β-Si3N4, point defect N_Si, M_tot = 0 μ_B at q = -1, M_tot = 1 μ_B at q = -2 by DFT-r2SCAN (remark: this method missed its lab check) => (-/2-) defect level above the top of the valence band 2.40 eV, (-/2-) defect level below the bottom of the conduction band 2.59 eV
oxygen interstitial (O_i) in a-In-Ga-Zn-O with In:Ga:Zn = 2:1:1, at a site where it rests at charge 0 as a peroxide ion, with O bonded to In at 2.18 Å, Ga at 2.19 Å, In at 2.24 Å, and O bonded to In at 2.11 Å by DFT-r2SCAN (remark: a learned potential made the glass; not checked against measurements, and a related check on crystals missed; one site in one model) => (0/2-) defect level above the top of the valence band 0.59 eV
InP (indium phosphide), point defect Pd_In by DFT-HSE06 (remark: less sure for a partly filled d or f shell) => (+/0) defect level above the top of the valence band 0.23 eV, donor ionization energy (+/0) 1.19 eV, acceptor ionization energy (0/-) 0.56 eV, (0/-) defect level below the bottom of the conduction band 0.86 eV
monoclinic As2Se3 (space group P21/c), interstitial F by DD-RSH-CAM (remark: a lower state may be missing; this method missed its lab check) => (+/-) defect level above the top of the valence band 0.85 eV, (+/-) defect level below the bottom of the conduction band 1.34 eV
ZnInGaO4 (zinc indium gallium oxide) (space group R3m), point defect Na_Ga by DD-RSH-CAM (remark: the host's gap may be too wide) => acceptor ionization energy (0/-) 1.28 eV, (0/-) defect level below the bottom of the conduction band 3.19 eV, (-/2-) defect level above the top of the valence band 2.79 eV, (-/2-) defect level below the bottom of the conduction band 1.68 eV
corundum (Al2O3), point defect Mg_Al, most stable geometry for each charge state by DFT-HSE06 (remark: not checked against measurements) => (+/0) defect level above the top of the valence band 0.28 eV, d(ET − EV)/dp, +1/0 level -11 meV/GPa, linear pressure coefficient of E_CBM − ε(+1/0) 62 meV/GPa
4H-SiC (space group P6_3mc), point defect O_C, at the k site of the C sublattice, magnetization 1 μB (charge state +1) and 0 μB (charge state 0), metastable geometry in charge state +1 by DFT-HSE06 => (+/0) defect level above the top of the valence band 2.30 eV, donor ionization energy (+/0) 0.84 eV
HfZrO4 (space group Cmmm), interstitial W by DFT-HSE06 (remark: a lower state may be missing; spin-orbit coupling matters here, and is left out; less sure for a partly filled d or f shell; the carriers may be the host's own; a charge may not be stable; the host's gap may be too narrow; this method missed its lab check) => (2-/4-) defect level above the top of the valence band 5.02 eV, (2-/4-) defect level below the bottom of the conduction band 0.30 eV
O2 substituting for Te in freestanding monolayer 2H-MoTe2 by r²SCAN+rVV10 with spin–orbit coupling (remark: such values missed their lab check) => (-/2-) defect level above the top of the valence band 1.70 eV, (-/2-) defect level below the bottom of the conduction band -0.66 eV, (-1/-2) charge transition level relative to the vacuum level -3.25 eV
baddeleyite-type HfO2, point defect As_Hf, M_tot = 1 μ_B at q = -4, M_tot = 0 μ_B at q = -5 by DFT-HSE06 (remark: it has rearranged away from the named sites; one charge is never the lowest (negative U)) => (4-/5-) defect level above the top of the valence band 4.60 eV, (4-/5-) defect level below the bottom of the conduction band 1.12 eV
substrate-free 1L 2H-WSe2 containing an intralayer Se interstitial by DFT-HSE06 (remark: the same atoms are lower as another defect; such values missed their lab check) => (2+/+) defect level above the top of the valence band -0.10 eV, (2+/+) defect level below the bottom of the conduction band 2.17 eV, (+2/+1) charge transition level relative to the vacuum level -5.57 eV, (+/0) defect level above the top of the valence band 0.78 eV, donor ionization energy (+/0) 1.30 eV, (+1/0) charge transition level relative to the vacuum level -4.70 eV
Sb on In's site beside a vacancy of Se in free-standing monolayer InSe by r²SCAN+rVV10 (remark: such values missed their lab check) => acceptor ionization energy (0/-) 1.46 eV, (0/-) defect level below the bottom of the conduction band 0.61 eV, (0/-1) charge transition level relative to the vacuum level -4.81 eV, (-/2-) defect level above the top of the valence band 2.19 eV, (-/2-) defect level below the bottom of the conduction band -0.12 eV, (-1/-2) charge transition level relative to the vacuum level -4.08 eV
Si2CN4 (space group Aea2), point defect Cl_i by DFT-HSE06 (remark: a lower state may be missing; the host's gap may be too narrow; this method missed its lab check) => (+/0) defect level above the top of the valence band 1.21 eV, donor ionization energy (+/0) 4.60 eV, acceptor ionization energy (0/-) 1.78 eV, (0/-) defect level below the bottom of the conduction band 4.03 eV
anosovite-type Ta3N5, point defect Si_N, 8f position, CN = 4 (Ta), average neighbour distance 2.12 Å by DD-RSH-CAM (remark: a charge may not be stable; a lower state may be missing; this method missed its lab check) => (+/-) defect level above the top of the valence band 2.19 eV, (+/-) defect level below the bottom of the conduction band 0.11 eV
alpha-quartz SiO2, point defect Fe_Si by DD-RSH-CAM (remark: less sure for a partly filled d or f shell; the host's gap may be too wide; this method missed its lab check) => (+/0) defect level above the top of the valence band 2.40 eV, donor ionization energy (+/0) 8.53 eV, acceptor ionization energy (0/-) 3.61 eV, (0/-) defect level below the bottom of the conduction band 7.31 eV, (-/2-) defect level above the top of the valence band 9.60 eV, (-/2-) defect level below the bottom of the conduction band 1.32 eV
Ga_BV_N centre in freestanding single-layer hexagonal BN by r²SCAN+rVV10 (remark: such values missed their lab check) => (+/0) defect level above the top of the valence band 1.24 eV, (+1/0) charge transition level relative to the vacuum level -4.80 eV, acceptor ionization energy (0/-) 3.77 eV, (0/-1) charge transition level relative to the vacuum level -2.27 eV
cristobalite-like GeSe2 (space group I-42d), P on Ge's site by G0W0@r²SCAN + r²SCAN+rVV10 relaxation energies (remark: not converged with the cell's size; not checked against measurements) => (+/-) defect level above the top of the valence band 1.71 eV
rutile MgF2 (space group P42/mnm), Sn on Mg's site by DFT-HSE06 (remark: a charge may not be stable; the host's gap may be too narrow) => (2+/+) defect level above the top of the valence band 4.48 eV, (2+/+) defect level below the bottom of the conduction band 4.98 eV, (+/0) defect level above the top of the valence band 4.50 eV, donor ionization energy (+/0) 4.97 eV
zinc-blende SiGe, Va_Si–P_Ge complex, alloy with ordered site occupancies, energetically preferred defect structure taken separately for each charge by DFT-HSE06 (remark: not checked against measurements) => (+/0) defect level above the top of the valence band 0.13 eV, d(ET − EV)/dp, +1/0 level -26 meV/GPa, linear pressure coefficient of E_CBM − ε(+1/0) 9 meV/GPa
N on O's site in amorphous In-Zn oxide (In:Zn = 5:1), at an O site originally bonded to In at 2.08 Å, In at 2.13 Å, In at 2.17 Å, In at 2.27 Å by DFT-r2SCAN (remark: a learned potential made the glass; not checked against measurements, and a related check on crystals missed; one site in one model) => (+/-) defect level above the top of the valence band 0.36 eV
wurtzite CdS (space group P6_3mc), point defect O_i by G0W0@r²SCAN + r²SCAN+rVV10 relaxation energies (remark: a lower state may be missing; not converged with the cell's size; not checked against measurements) => (+/0) defect level above the top of the valence band 0.53 eV
beta-Ga2O3 (space group C2/m), N on O's site next to N on O's site, in its lowest form at each charge by DFT-r2SCAN (remark: the pair may not be bound; its two charges lie on unlike sites or axes; not checked against measurements) => (0/2-) defect level above the top of the valence band 2.73 eV, d(ET − EV)/dp, 0/-2 level 17 meV/GPa, linear pressure coefficient of E_CBM − ε(0/-2) 28 meV/GPa
H on Se's site in free-standing monolayer 1T-HfSe2 by r²SCAN+rVV10 (remark: a shallow level, mostly set by the cell's size; depends on the cell's size; such values missed their lab check) => (+/0) defect level above the top of the valence band 0.76 eV, donor ionization energy (+/0) 0.19 eV, (+1/0) charge transition level relative to the vacuum level -5.14 eV
Al2MgO4 spinel, point defect N_i by r²SCAN with HSE06 band edges (remark: a lower state may be missing; the host's gap may be too narrow) => (+/0) defect level above the top of the valence band 2.68 eV, donor ionization energy (+/0) 4.50 eV, acceptor ionization energy (0/-) 3.82 eV, (0/-) defect level below the bottom of the conduction band 3.36 eV
cubic diamond (C), point defect Zn_C by G0W0@r²SCAN + r²SCAN relaxation energies (remark: an unsure finite-size correction; the host's gap may be too narrow; not converged with the cell's size; not checked against measurements) => (-/2-) defect level above the top of the valence band 3.31 eV
GaP (gallium phosphide), point defect Sb_Ga by DD-RSH-CAM => (2+/+) defect level above the top of the valence band 1.12 eV, (2+/+) defect level below the bottom of the conduction band 1.20 eV, (+/0) defect level above the top of the valence band 1.38 eV, donor ionization energy (+/0) 0.93 eV
ZnO (zinc oxide), N_O–F_O complex, most stable geometry for each charge state by DFT-HSE06 (remark: its two charges lie on unlike sites or axes; not checked against measurements) => (+/0) defect level above the top of the valence band 0.99 eV, d(ET − EV)/dp, +1/0 level -8 meV/GPa, linear pressure coefficient of E_CBM − ε(+1/0) 25 meV/GPa
fluorite CaF2, point defect As_Ca by DFT-HSE06 (remark: the host's gap may be too narrow) => (3-/4-) defect level above the top of the valence band 7.99 eV, (3-/4-) defect level below the bottom of the conduction band 1.45 eV
ruthenium atom replacing hafnium in a free-standing 1T-HfS2 monolayer by r²SCAN+rVV10 (remark: such values missed their lab check) => (+/0) defect level above the top of the valence band -0.01 eV, donor ionization energy (+/0) 1.63 eV, (+1/0) charge transition level relative to the vacuum level -6.71 eV, acceptor ionization energy (0/-) 0.70 eV, (0/-) defect level below the bottom of the conduction band 0.93 eV, (0/-1) charge transition level relative to the vacuum level -6.01 eV
2H-WS2 (space group P6_3/mmc), point defect Si_S by r²SCAN+rVV10 with HSE06 band edges => (-/2-) defect level above the top of the valence band 1.24 eV, (-/2-) defect level below the bottom of the conduction band 0.34 eV
GaAs (gallium arsenide), point defect Ta_i by r²SCAN with HSE06 band edges (remark: a lower state may be missing; spin-orbit coupling matters here, and is left out; less sure for a partly filled d or f shell) => (2+/+) defect level above the top of the valence band 0.82 eV, (2+/+) defect level below the bottom of the conduction band 0.54 eV, (+/0) defect level above the top of the valence band 1.19 eV, donor ionization energy (+/0) 0.16 eV
diamond cubic Si (space group Fd-3m), Cl on Si's site, in its lowest form at each charge by DFT-r2SCAN (remark: the spin is unsure; one charge would lose its carrier to a band) => (2+/+) defect level above the top of the valence band -0.08 eV, d(ET − EV)/dp, +2/+1 level -4 meV/GPa, linear pressure coefficient of E_CBM − ε(+2/+1) -13 meV/GPa